According to PBE, Li2AgAu in Fm-3m has a density ρ of 8.535 g/cc, an average nearest-neighbor distance of 2.721 angstrom, a lattice constant a of 6.283 angstrom and a ⟨d_NN⟩ (Au site, 8-fold coordination) of 2.721 angstrom.
At the PBE level, Rb2S3 in Cmc2_1 (constrained to the Cs2S3 lattice) shows a hole conductivity effective mass (directional harmonic mean) of 3.868 m_0.
At the PBEsol level, a sheet of SnHfS4 (remark: doubtful: the gap is so narrow that the bands may be inverted) shows a conduction-band effective mass of 0.33 m_0.
According to r2SCAN, shandite Sn2Co3S2 (spins antiparallel between neighbouring (0001) planes) has a net spin moment of 0.00 μB/atom. Measurements on Sn2Co3S2 (shandite, R-3m) find a saturation moment per atom of 0.13 μB.
At the HSE06@PBE level, Ga3P2As in P3m1 (under +3.6% shear between [1-100] and [0001]) shows a computed energy gap of 1.81 eV.
At the AM05 level, TiGe2O6 in C222 shows a heat of formation of -2.01 eV per atom.
At the LDA level, AlZrB4 in Pmmm ((001) plane strained biaxially by +2%) shows a near-Fermi-level density of states (DOS, window half-width ≈ 0.2 eV) of 0.171 states/eV per atom, an energy difference ΔE with respect to the unstrained lattice of 11.22 meV per atom and an average of the two in-plane principal stresses (tension taken as positive) of 9.542 GPa.
According to PBE, Cs2PbGeI6 in P4/mmm (at 3 GPa) has a conduction-band effective mass of 0.10 m_0.
At the PBEsol level, Rb2LiRhBr6 in P-3m1 shows a conduction-band effective mass of 0.99 m_0.
According to PBEsol, NiCo8Fe in P3m1 has a near-Fermi-level density of states (DOS, window half-width ≈ 0.2 eV) of 0.952 states/eV per atom, a spin polarisation of the electronic states near the Fermi level of -53.53 % and a highest spin moment of any atom of 2.187 Bohr magnetons.
According to PBE, Zn2CdMg3O6 in Cm (+2% (001) biaxial strain, out-of-plane dimension fixed) has an average nearest-neighbor distance of 2.034 angstrom, a minimum first-shell distance around O of 1.985 angstrom and a d_max from O to its first coordination shell of 2.240 angstrom.
At the PBE+D3(BJ) level, HgZnI4 in P-4m2 shows a frequency of the lowest Γ-point optical mode (negative values denote imaginary frequencies) of 14.55 cm^-1 and a mean clamped-ion dielectric constant of 5.375.